Computed values

With r2SCAN, we obtain for a pair of substitutional magnesium (replacing copper) and interstitial nitrogen atoms in copper (Fm-3m, cubic) (supercell of 108 sites, pair distance 3.05 Å, 3 shared host neighbours, N with 6 neighbouring Cu) a nearest N–Cu separation of 1.91 angstrom.